First-principles data

(Zn, Zr)-codoped w-AlN with Zn on 8.33% and Zr on 8.33% of cation sites, (0001)-oriented film at 0% biaxial strain, single Al40Zn4Zr4N48 special quasirandom structure
functional: r2SCAN+rVV10
mean BEC of Al perpendicular to c: 2.58 e
mean transverse (Born) effective charge Z*T of Al for displacement and polarization along c: 2.74 e
mean BEC of Zn perpendicular to c: 1.80 e
mean transverse (Born) effective charge Z*T of Zn for displacement and polarization along c: 1.99 e
mean BEC of Zr perpendicular to c: 3.81 e
mean transverse (Born) effective charge Z*T of Zr for displacement and polarization along c: 4.40 e

wurtzite-structure Al0.75Sc0.25N with 8.33% of its cation sites occupied by La, (0001)-oriented film at +3% biaxial strain, single Al32Sc12La4N48 special quasirandom structure
functional: r2SCAN+rVV10
mean BEC of Al perpendicular to c: 2.65 e
mean transverse (Born) effective charge Z*T of Al for displacement and polarization along c: 2.80 e
mean BEC of La perpendicular to c: 3.78 e
mean transverse (Born) effective charge Z*T of La for displacement and polarization along c: 3.84 e
mean BEC of Sc perpendicular to c: 3.02 e
mean transverse (Born) effective charge Z*T of Sc for displacement and polarization along c: 3.44 e

wurtzite AlN with Mg on 8.33% of the cation sites and O on 8.33% of the anion sites, stress-free, one quasi-random Al44Mg4N44O4 cell
functional: r2SCAN+rVV10
mean BEC of Al perpendicular to c: 2.52 e
mean transverse (Born) effective charge Z*T of Al for displacement and polarization along c: 2.68 e
mean BEC of Mg perpendicular to c: 1.92 e
mean transverse (Born) effective charge Z*T of Mg for displacement and polarization along c: 2.01 e
mean BEC of N perpendicular to c: -2.49 e
mean transverse (Born) effective charge Z*T of N for displacement and polarization along c: -2.64 e

wurtzite-structure Al0.75Sc0.25N with 16.7% of its cation sites occupied by Ga, (0001)-oriented film at -3% biaxial strain, single Al28Sc12Ga8N48 special quasirandom structure
functional: r2SCAN+rVV10
mean BEC of Al perpendicular to c: 2.60 e
mean transverse (Born) effective charge Z*T of Al for displacement and polarization along c: 2.70 e
mean BEC of Ga perpendicular to c: 2.60 e
mean transverse (Born) effective charge Z*T of Ga for displacement and polarization along c: 2.75 e
mean BEC of Sc perpendicular to c: 3.06 e
mean transverse (Born) effective charge Z*T of Sc for displacement and polarization along c: 3.17 e

wurtzite-structure AlN with 33.3% of its cation sites occupied by In, (0001)-oriented film at -1% biaxial strain, single Al32In16N48 special quasirandom structure
functional: r2SCAN+rVV10
mean BEC of Al perpendicular to c: 2.57 e
mean transverse (Born) effective charge Z*T of Al for displacement and polarization along c: 2.70 e
mean BEC of In perpendicular to c: 2.69 e
mean transverse (Born) effective charge Z*T of In for displacement and polarization along c: 2.87 e
mean BEC of N perpendicular to c: -2.61 e
mean transverse (Born) effective charge Z*T of N for displacement and polarization along c: -2.76 e

(Ca, Hf)-codoped w-AlN with Ca on 4.17% and Hf on 4.17% of cation sites, 0 GPa, Al44Ca2Hf2N48 quasirandom supercell, single configuration
functional: r2SCAN+rVV10
mean BEC of Al perpendicular to c: 2.55 e
mean transverse (Born) effective charge Z*T of Al for displacement and polarization along c: 2.71 e
mean BEC of Ca perpendicular to c: 2.16 e
mean transverse (Born) effective charge Z*T of Ca for displacement and polarization along c: 2.22 e
mean BEC of Hf perpendicular to c: 3.45 e
mean transverse (Born) effective charge Z*T of Hf for displacement and polarization along c: 4.00 e

(Al, Nb)-codoped t-HfO2 (P42/nmc) with dopants on 3.12% and 3.12% of cation sites, respectively, 0 GPa, Hf30AlNbO64 quasirandom supercell, single configuration
functional: r2SCAN+rVV10
remark: the tetragonal cell is distorted, and is tetragonal only on average; the cell is held, and may deform if free
average transverse effective charge Z*T of Al: 3.24 e
average transverse effective charge Z*T of Hf: 5.24 e
average transverse effective charge Z*T of Nb: 6.11 e
average transverse effective charge Z*T of O: -2.60 e

P42/nmc Hf0.5Zr0.5O2 containing 6.25 cation% Al, 3.12 cation% Si and compensating vacancies on 1.56% of O sites, 0 GPa, Zr15Hf14Al2SiO63 quasirandom supercell, single configuration
functional: r2SCAN+rVV10
remark: the tetragonal cell is distorted, and is tetragonal only on average
average transverse effective charge Z*T of Al: 3.26 e
average transverse effective charge Z*T of Hf: 5.19 e
average transverse effective charge Z*T of Zr: 5.29 e
average transverse effective charge Z*T of Si: 3.51 e
average transverse effective charge Z*T of O: -2.57 e

(Mg, Hf)-codoped w-AlN with Mg on 8.33% and Hf on 8.33% of cation sites, (0001)-oriented film at +3% biaxial strain, single Al40Mg4Hf4N48 special quasirandom structure
functional: r2SCAN+rVV10
mean BEC of Al perpendicular to c: 2.57 e
mean transverse (Born) effective charge Z*T of Al for displacement and polarization along c: 2.79 e
mean BEC of Mg perpendicular to c: 1.83 e
mean transverse (Born) effective charge Z*T of Mg for displacement and polarization along c: 2.10 e
mean BEC of Hf perpendicular to c: 3.49 e
mean transverse (Born) effective charge Z*T of Hf for displacement and polarization along c: 4.24 e

Hf0.5Zr0.5O2 in the monoclinic P21/c phase with cation-site fractions of 3.12% Al and 3.12% Ga and a compensating O-site vacancy fraction of 1.56%, 0 GPa, Hf15Zr15AlGaO63 quasirandom supercell, single configuration
functional: r2SCAN+rVV10
average transverse effective charge Z*T of Al: 3.47 e
average transverse effective charge Z*T of Hf: 5.12 e
average transverse effective charge Z*T of Zr: 5.22 e
average transverse effective charge Z*T of Ga: 3.35 e
average transverse effective charge Z*T of O: -2.57 e

(Zn, Si)-codoped w-AlN with Zn on 16.7% and Si on 16.7% of cation sites, (0001)-oriented film at +3% biaxial strain, single Al32Zn8Si8N48 special quasirandom structure
functional: r2SCAN+rVV10
mean BEC of Al perpendicular to c: 2.60 e
mean transverse (Born) effective charge Z*T of Al for displacement and polarization along c: 2.77 e
mean BEC of Zn perpendicular to c: 1.87 e
mean transverse (Born) effective charge Z*T of Zn for displacement and polarization along c: 1.97 e
mean BEC of Si perpendicular to c: 3.13 e
mean transverse (Born) effective charge Z*T of Si for displacement and polarization along c: 3.20 e

(In, Lu)-codoped w-AlN with In on 8.33% and Lu on 8.33% of cation sites, 0 GPa, Al40In4Lu4N48 quasirandom supercell, single configuration
functional: r2SCAN+rVV10
mean BEC of Al perpendicular to c: 2.57 e
mean transverse (Born) effective charge Z*T of Al for displacement and polarization along c: 2.70 e
mean BEC of In perpendicular to c: 2.67 e
mean transverse (Born) effective charge Z*T of In for displacement and polarization along c: 2.90 e
mean BEC of Lu perpendicular to c: 2.80 e
mean transverse (Born) effective charge Z*T of Lu for displacement and polarization along c: 3.17 e